DFT results

## OsSi₄P₄ (No. 1)
PET-OMat-S+D3(BJ) (machine-learned potential) results
V/N: 17 A^3/atom